{"compound": "tetragonal Co2Fe3Ni", "space_group": "P4/mmm, no. 123", "system": "-1% (100) biaxial strain", "method": "DFT-PBE", "largest atomic spin magnetic moment [μB]": 2.788, "mean biaxial stress (tension positive) [GPa]": -0.682}
{"compound": "rhombohedral GaInN4Y2", "space_group": "R3m, no. 160", "method": "rVV10", "theoretical band gap [eV]": 1.09}